Task: estimate the PET-OMat-S (machine-learned potential) result for Pt2Al3 in P-3m1 (+2.4% [0001] uniaxial strain, lateral dimensions fixed) (remark: without LO-TO splitting).
Answer: ω_max(Γ) 317 1/cm

Q: What does MACE-MPA-0 (machine-learned potential) give for Hg2Cd3Se3Te2 in Cm (remark: without LO-TO splitting)?
A: The ω_max(Γ) is 164 1/cm.

Task: estimate the DFT (LDA) result for MnFe3B4 in Pmm2 (remark: without LO-TO splitting).
Answer: ω_max(Γ) 756 1/cm

Task: estimate the MACE-MPA-0 (machine-learned potential) result for Mg4TiSnO8 in P-1 (remark: without LO-TO splitting).
Answer: ω_max(Γ) 676 1/cm

Q: What does PET-OMat-S (machine-learned potential) give for CaPd5AlGa in I4mm (remark: without LO-TO splitting)?
A: The ω_max(Γ) is 284 1/cm.

Task: estimate the SevenNet-l3i5 (machine-learned potential) result for HfZr2N in Cmmm (remark: without LO-TO splitting).
Answer: ω_max(Γ) 491 1/cm

Task: estimate the DFT-PBEsol result for Sr4PdAg3 in R-3m (remark: without LO-TO splitting).
Answer: ω_max(Γ) 132 1/cm

Task: estimate the PET-OMat-S+D3(BJ) (machine-learned potential) result for Ag3VSSe3 in R3m (remark: without LO-TO splitting).
Answer: ω_max(Γ) 390 1/cm